Task: estimate the SevenNet-0+D3(BJ) (machine-learned potential) result for BiSbTe₃ in P2/m.
Answer: incompressibility 43 GPa

Task: estimate the DFT (LDA) result for Ge_N in a sheet of BN (1 in 16) (remark: doubtful).
Answer: E_vac − E_VBM 5.39 eV

Task: estimate the HSE06@PBE result for the (100) surface plane of alpha-PbO2-type GeO₂ (8.6 Å film).
Answer: E_vac − E_VBM 9.75 eV

Task: estimate the DFT-PBE result for V_In× (site 5 of 5) in In₅AlAs₆ in P3m1 (36-atom cell, from the pure elements) (remark: doubtful: it includes the strain energy of another functional's geometry).
Answer: E_form 2.59 eV

Task: estimate the DFT-PBE result for ordered PbS₀.₈Se₀.₂ in P1̄.
Answer: cell volume per atom 27.7 A^3/atom

Q: What does DFT-PBE give for Ti2N2S in Cmc21?
A: The electron effective mass m* is 0.96 m₀.

Q: What does DFT-PBE give for S substituting for N (site 3 of 5) in B6N5P in Cm (1 in 15)?
A: The lattice parameter along the a axis is 10.16 angstrom, the cell parameter along the b axis is 2.692 angstrom, the c-axis lattice parameter is 6.514 angstrom, the avg. dopant–NN distance (4 neighbors) is 1.869 angstrom and the atomic volume change ΔΩ/Ω_0 is 3.775 %.

Q: What does DFT-PBE give for a neutral N vacancy in wurtzite AlN in P63mc (under -1.5% of biaxial strain in the (0001) plane, 36-atom cell)?
A: The avg. 1NN radial relaxation around the defect (+ outward, − inward) is -0.021 angstrom and the displacement d_max of the most displaced host atom is 0.082 angstrom.

Q: What does PBE+D3(BJ) give for In₂Ga₂Se₃Te in P3m1?
A: The calculated widest DOS gap near the Fermi level E_F is 0.274 eV and the calculated energy separation between the highest filled and lowest empty states is 0.274 eV.

Q: What does DFT-PBEsol give for V_N× (site 2 of 8) in ordered Ge₁.₅Si₁.₅N₄ in Pm (28-atom cell) (remark: doubtful: the moment doesn't fit the electron count, so bands are partly filled on this k-mesh)?
A: The total spin moment m_s of the cell is 0.875 Bohr magnetons and the largest on-site spin moment is 0.146 Bohr magnetons.

Task: estimate the DFT-PBEsol result for a neutral Si vacancy (next to 1 C) in GeSiCSn in P3m1 (32-atom cell, from the pure elements) (remark: doubtful).
Answer: E_form 2.68 eV

Q: What does HSE06@PBE give for the (001) surface plane of rock-salt PbSe in Fm3̄m (15.3 Å film)?
A: The electron affinity χ is 3.67 eV.
Measurements on PbSe (Fm-3m) find an electron affinity of 4.2 eV.